Calculated properties

The (110) face of chalcopyrite TlCuSe2 (thickness t = 6.2 Å) was studied in WC, where its calculated smallest direct gap equals 0.322 eV. Within RPBE+D3, Al6N3As2P (P31m) is found to have a calculated band gap of 0.00 eV. The (10-10) face of InCsI2 (P-3m1) (thickness t = 13.4 Å) was studied in GGA-PBE, where its ionization energy equals 5.13 eV. Within r²SCAN, the (11-20) surface of InScO3 (R3c) (8.1 Å film) (remark: doubtful: it includes the strain energy of another functional's geometry) is found to have a surface energy of 1.55 J/m2. The (001) face of HfGeO4 (P2/c) (thickness t = 9.9 Å) was studied in GGA-PBEsol, where its mean distance to the nearest neighbour equals 1.918 Å, its distance between the film's outermost nuclei equals 8.257 Å and its shortest distance between two atoms equals 1.864 Å. The (001) surface of ZrGe (Fm-3m) (16.2 Å film) was studied in GGA-PBEsol, where its surface energy equals 1.06 J/m2. ZrGe3O8 (P2/m) was studied in rigid-ion Morse (force field), where its volume equals 10.2 Å³/atom. The (110) face of HfGeTe4 (Cmc21) (thickness t = 11.5 Å) was studied in r²SCAN, where its electron affinity equals 4.31 eV. Within GGA-PBE, the (11-20) face of TiSi3C4 (P3m1) (thickness t = 6.3 Å) (remark: doubtful: it includes the strain energy of another functional's geometry) is found to have a surface energy of 2.32 J/m2. Within GGA-PBEsol, a (001)-oriented slab of AlAs (thickness ≈ 8 Å, Ga substituted for the outermost Al) is found to have a work function of 4.88 eV. Within GGA-PBEsol, SrTeO3 (P21/m) is found to have an energy of formation of -2.02 eV/atom. Within PBE+D3(BJ), Bi substituting for Se in Zn2SSe (R3m) (1 in 7) (remark: doubtful: the moment doesn't fit the electron count, so bands are partly filled on this k-mesh) is found to have a net spin moment of the cell of 0.781 μB and a largest spin moment on one atom of 0.192 μB.